First-principles data

Cu3AuAg8 (C2/m); LDA (VWN); density of states within about 0.4 eV of the Fermi level 0.265 states/eV per atom
Ca2PdN2 (I4/mmm); r²SCAN+rVV10; energy of formation -0.7 eV/atom
V4Ir (C2/m, no. 12); r²SCAN+rVV10; density of states within about 0.2 eV of the Fermi level 0.645 states/eV per atom
BaAs3 (C2/m); PET-OMAD-S (machine-learned potential); volume 27 Å³/atom